{"formula": "LaPdSn2", "sg": "Cmcm", "case": "r2SCAN structure, axes a < c < b", "xc": "LAK", "product ρλ of resistivity and mean free path (constant mean free path, along a) [×10⁻¹⁶ Ω m²]": 16.6, "product ρλ of resistivity and mean free path (constant mean free path, along b) [×10⁻¹⁶ Ω m²]": 30.7, "product ρλ of resistivity and mean free path (constant mean free path, along c) [×10⁻¹⁶ Ω m²]": 15.7, "product ρλ of resistivity and mean free path (constant mean free path, from the conductivity's mean over directions) [×10⁻¹⁶ Ω m²]": 19.2}